Calculated properties

Compound  Space group  Case  Functional  Remark  Result
Sr3Ag2Fe2O5S2  I4/mmm  neutral O vacancy (site 2 of 2), 28-atom cell, from the pure elements  r2SCAN meta-GGA  not the ground state  formation energy E_f 3.98 eV
BiIn2S2Se2  No. 74  -  r2SCAN meta-GGA  -  enthalpy of formation -0.52 eV per atom
Cd5S6Zn  No. 6  neutral missing S atom (site 2 of 6), 24-atom cell, from the pure elements  DFT-LDA  doubtful: it includes the strain energy of another functional's geometry  formation energy E_f 3.34 eV
AlGa5P6  No. 115  -  RS-DDH  -  theoretical largest eigenvalue gap in the neighborhood of the Fermi level 2.176 eV; theoretical ε(lowest unoccupied) − ε(highest occupied) 2.176 eV
AcCs4Te8Y3  No. 12  -  DFT (PBEsol)  -  average volume per atom 39.4 Å³ per atom
WAlO4  C2/m  Re substituting for Al, 1 in 8  HSE06 hybrid DFT  doubtful: the cells may differ in a second way, such as a distortion that only some of them made, so their differences needn't come from the stated change  theoretical largest eigenvalue gap in the neighborhood of the Fermi level 1.399 eV; theoretical ε(lowest unoccupied) − ε(highest occupied) 0.000 eV
(010) AsGa3InSb3 surface  No. 8  13.8 Å film  HSE06 hybrid DFT  -  work function Φ 4.30 eV
B2Ir3Y  No. 191  -  DFT (PBEsol)  -  B_0 267 GPa
Cs6Na2Pb7Sb  No. 8  middle pair  vdW-DF3-opt1  doubtful: it includes the strain energy of another functional's geometry  pair interaction energy (negative = attractive) 0.241 eV
(11-20) As2BaHf surface  No. 194  6.0 Å film  HSE06 hybrid DFT  -  theoretical bandgap 0.00 eV
TaVGe  P-62m  -  SevenNet-l3i5 (machine-learned potential)  -  Hill shear modulus 52.65 GPa; VRH Young's modulus 142.9 GPa; second-order elastic constant C11 227.5 GPa; second-order elastic constant C12 131.9 GPa; second-order elastic constant C13 143.5 GPa; second-order elastic constant C33 202.8 GPa
Pt2Si3  P63/mmc  Cd substituting for Pt, 1 in 12  r2SCAN meta-GGA  -  substitution energy E_sub 3.35 eV